formula & symmetry & case & theory & remark & result \\
\hline
Ta(NMe2)5 adsorbed on hydroxylated β-Ga2O3(010), with 5.8 terminal OH and 5.8 bridging OH per nm² & - & molecular adsorption, coverage 0.73 nm⁻² & r²SCAN+rVV10 & not checked against measurements & adsorption energy (negative if bound) -1.16 eV \\
amorphous GaZnO_x (Ga/Zn = 1/1) & - & O atom (of a hydroxyl; neighbours Ga at 1.86 Å (which has 4 O), Zn at 2.02 Å (4 O); H at 0.986 Å; 0.99 Å from the defect) at interstitial H (charge +1; as a hydroxyl; nearest metals Ga at 2.3 Å, Ga at 2.3 Å, Zn at 2.4 Å, Ga at 2.7 Å and Zn at 3.0 Å), 1 eV line broadening, absolute energy scale set by the measured peak of ZnO & LAK with a full core hole on r²SCAN geometries & such values missed their lab check; a learned potential made the glass; includes a lasting rearrangement of the glass & onset of the O K-edge absorption (where the cross-section reaches 0.25 Mb) 533.87 eV; centroid of the O K-edge absorption (over 528 to 548 eV) 539.50 eV; peak energy of the O K-edge absorption (1st of 2 peaks) 536.9 eV; peak energy of the O K-edge absorption (2nd of 2 peaks) 538.8 eV \\
formation of SiH2N(C(CH3)(NCH(CH3)2))(CH(CH3)2)* and H* from SiH3N(C(CH3)(NCH(CH3)2))(CH(CH3)2)* on the (111) surface of copper & - & - & r²SCAN+rVV10//rev-vdW-DF2 & the same calculation in rev-vdW-DF2 missed its lab check; a lower, chelated state may have been missed & activation barrier from the adsorbed reactant 0.03 eV \\
hydroxylated monoclinic HfO2 (-111) with terminal and bridging OH densities of 2.3 and 2.3 nm⁻² respectively & - & reaction OH* + NH3 → NH2* + H2O (surface group's replacement), 1.31 nm² supercell & r²SCAN+rVV10 & - & zero-point correction to the adsorption energy before reaction 0.14 eV; zero-point correction to the reaction energy (from the separated reactants to the separated products) -0.05 eV \\
aluminum on the indium site near the interface of a-Al2O3 on a-In3GaZn2O8 & - & 2.3 Å deep in the a-In3GaZn2O8 layer measured from interface 1, bonded to 5 O & HISS & one site in one model; a metastable level in HSE06; the same calculation in HSE06 missed its lab check & transition level above valence band of amorphous In3GaZn2O8 (+1/0) 1.32 eV \\
θ-Al2O3 & C2/m & Mg on Al's site, charge 0, spin 1/2, on the Al site with 6 O at a mean 1.93 Å, about C1 symmetry, nucleus: O with 3 Al at 1.76 to 1.90 Å, 2.94 Å from the atom with the most spin & HSE06 & HSE06, which gave the structure, may spread the hole too far & principal ¹⁷O hyperfine value (smallest in size) 0.40 MHz; principal ¹⁷O hyperfine value (middle in size) 0.48 MHz; principal ¹⁷O hyperfine value (largest in size) -19.4 MHz; core-polarization part of the isotropic ¹⁷O hyperfine coupling 5.29 MHz \\
third transition state in the aqueous cleavage of the Si-Si bond of SiH3-SiH3 (a cluster model of silicon) by OH⁻ & - & 1 further explicit water, etchant at 1 mol/L, associative path; at this point: H transfer & B3LYP-D4/C-PCM & - & Si-Si distance (bond to the leaving group) 4.093 Å; magnitude of the imaginary frequency 1018 cm-1 \\
cubic CdTe & - & H_i-In_Cd complex, charge 0, atom: In with 1 H at 1.78 Å and 4 Te at 2.83 to 3.57 Å, part of the defect & r²SCAN & - & Bader charge of In (ground state) 0.91 e \\
bare Ir(111) & - & band of the bend of IrH bonded to 9 Ir (2 modes per cell) at the reacting site before the step Cl* + H* → HCl (earlier: HCl dissociates at a bond to H), 1.0 nm² cell & r²SCAN+rVV10 & such values missed their lab check in r2SCAN+rVV10 & harmonic wavenumber of the band's lowest mode 424 cm-1; harmonic wavenumber of the band's highest mode 457 cm-1 \\
reactant-side complex (gas-phase ligand exchange, TiH3I + AlH3 → TiH4 + AlH2I) & - & singlet state & PW6B95-D3(BJ)//ωB97X-D3(BJ) & not checked against measurements & enthalpy at 298 K relative to the separated reactants -198.0 kJ/mol \\
oxygen vacancy near the Al2SiO5/GaN(0001) interface & - & 0.8 Å into the amorphous Al2SiO5 from interface 1, the Ga face, (0001), of GaN against Al2SiO5, total charge 0, reaction: the O vacancy + H2 → 2 H on its cations & RPBE & one path at one site in one model; not checked against measurements & energy of the transition state relative to the neutral site alone and H2 in the gas 1.77 eV; energy of the final state relative to the neutral site alone and H2 in the gas 0.56 eV \\
the reaction Si3H8* → SiH3SiHSiH3* + H* on Si-terminated IrSi(011) (axes b < a < c) precovered with 8.9 Cl per nm² & - & 1.57 nm² cell & harmonic transition-state theory on RPBE//rev-vdW-DF2 & the reactant is unbound in this method, so this means little & log10 of the forward rate constant in s⁻¹ (200 °C) -10.9; log10 of the forward rate constant in s⁻¹ (300 °C) -7.3; log10 of the forward rate constant in s⁻¹ (400 °C) -4.8 \\
H interstitial close to the Ge(001)/GeO2 interface & - & 0.3 Å into the amorphous GeO2 from interface 2, bonded to 1 O at charge +1, bonded to 1 O at charge -1, Fermi level at the VBM of Ge, against H2 molecules & HISS & one site in one model; the H stays a proton, with its electrons on the stack's own atoms; not checked against measurements & formation energy (charge 0) 0.91 eV \\
the reaction N2* → 2 N* on Al/Cu-terminated θ-CuAl2(101) & - & - & harmonic transition-state theory on r²SCAN+rVV10//rev-vdW-DF2 & the same calculation in rev-vdW-DF2 missed its lab check on barriers & log10 of the forward rate constant in s⁻¹ (200 °C) 3.9; log10 of the forward rate constant in s⁻¹ (300 °C) 4.8; log10 of the forward rate constant in s⁻¹ (400 °C) 5.4; log10 of the reaction probability per collision from the gas (300 °C) -7.6 \\
O_i near the amorphous SiO2/amorphous InGaZnO4 interface, model 2 & - & 6.3 Å into the amorphous InGaZnO4 from interface 2, bonded to 1 Ga + 1 In + 1 Zn at charge +2, bonded to 1 Ga + 1 In + 1 Zn at charge -2 & HISS & one site in one model; shallow levels aren't counted; the defect moves or rebonds away from this site; its depth differs with its charge & stable charge with the Fermi level at the VBM of amorphous InGaZnO4 2 e; stable charge with the Fermi level at the CBM of amorphous InGaZnO4 -2 e \\
oxygen interstitial near the heterointerface of an amorphous ZrO2 film on amorphous SiO2 & - & within amorphous ZrO2, 0.8 Å off interface 1, attached to 2 O in charge state q = +2, to 3 Zr in charge state q = -2 & TASK & one site in one model; a metastable level in HSE06; the defect moves or rebonds away from this site; its depth differs with its charge; the same calculation in HSE06 missed its lab check & transition level above valence band of amorphous ZrO2 (+1/0) 0.43 eV \\
MgF2 (110) & - & reaction Mg* + 2 F* + 2 Zn(C2H5)2(g) → Mg vacancy + Mg(C2H5)2(g) + 2 ZnF(C2H5)(g) at a top Mg atom (originally bonded to 5 F), 1.58 nm² surface cell & RPBE//r²SCAN+rVV10 & r2SCAN+rVV10 missed its lab check on which materials etch & overall reaction energy per atom removed 6.19 eV \\
GaN (space group P6_3mc) doped with 6.1×10²⁰ cm⁻³ of Pb replacing 1.39% of the Ga atoms & - & neutral dopants in a periodic supercell, undoped r2SCAN lattice parameters, without SOC & LAK on r²SCAN geometries & not checked against measurements; the conduction band edge is ill-defined & shift on doping of the lowest level into which the conduction band edge splits (majority spin) -0.870 eV; spectral weight of the lowest level into which the conduction band edge splits (majority spin) 29 %; shift on doping of the second-lowest level into which the conduction band edge splits (majority spin) 0.238 eV; spectral weight of the second-lowest level into which the conduction band edge splits (majority spin) 70 % \\
amorphous InGaO_x (In/Ga = 3/1) & - & In atom (bonded to 6 O; 2.00 Å from the defect) at an O vacancy (charge +2; the missing O was bonded to 3 In and 1 Ga; nearest metals In at 2.0 Å, In at 2.0 Å, Ga at 2.2 Å, In at 2.6 Å and Ga at 3.7 Å) & r²SCAN & such values missed their lab check, which had only other elements; a learned potential made the glass & quadrupole coupling C_Q of ¹¹⁵In -184 MHz; field-gradient asymmetry η 0.71 \\
amorphous-phase La2Si2O7 & - & reaction La-O + NH3 → La-NH2 + H-O of one molecule with one La-O bond, for cleavage of one typical La–O bond of length 2.68 Å, La center bound to 7 O, departing O bound to 1 Si and 3 La, angles at O of 88°, 102° and 105° to the bond & transition-state theory on r²SCAN+rVV10 & not checked against measurements; a learned potential made the glass; other bonds change too; may be several orders of magnitude too high; the search is unsure in glasses with a metal; rough, as the saddle's unstable mode wasn't resolved; includes a lasting rearrangement of the glass; a higher saddle may lie on the way; no tunnelling or back reaction & log10 of the rate per bond in s⁻¹ (in equilibrium with the gas at 1 bar, 25 °C) -25.6 \\
GaN(10-10), with one NH2 on each top Ga and one H on each top N, after replacing 4.1 NH2 per nm² by Br & - & 0.99 nm² cell & RPBE//r²SCAN+rVV10 & - & shift of the vacuum level from the unmodified surface (against the potential deep in the slab) 0.80 eV \\
amorphous InGaO_x (In/Ga = 1/5) & - & O atom (neighbours Ga at 1.94 Å (which has 3 O), Ga at 1.94 Å (5 O), In at 2.12 Å (6 O); 3.54 Å from the defect) at an O vacancy (charge 0; the missing O was bonded to 3 Ga; nearest metals Ga at 1.9 Å, Ga at 2.2 Å, Ga at 2.4 Å, Ga at 2.6 Å and Ga at 3.9 Å) & LAK ΔSCF on r²SCAN geometries & not checked against measurements; a learned potential made the glass & core-level O 1s binding-energy shift (relative to its element's mean in the defect-free film) -1.06 eV \\
ZnGaInO4 & P2/m & N_O-Mg_Zn complex, cation-ordered structure, O site coordinated by 2 Ga + 2 Zn, average distance 2.03 Å, total magnetic moment 1 μB for q = +2 and 0 μB for q = +1, metastable configuration for q = +2 & HISS + one-dimensional multiphonon theory with HSE06 coupling & one charge is never the lowest (negative U); the pair isn't bound at some charges; other routes probably dominate; depends on where the coupling is taken; such values missed their lab check badly, and real capture can be far faster & direct multiphonon capture cross-section at 300 K (electron capture at charge +2) 5.5e-16 cm² \\
wurtzite ZnO & - & N_O-Cu_Zn complex, most stable geometry for each charge state & DD-r²SCAN & not checked against measurements & lowest principal value of the elastic dipole (positive if it expands the crystal) (charge 0) -1.2 eV; middle principal value of the elastic dipole (positive if it expands the crystal) (charge 0) 0.8 eV; highest principal value of the elastic dipole (positive if it expands the crystal) (charge 0) 2.6 eV \\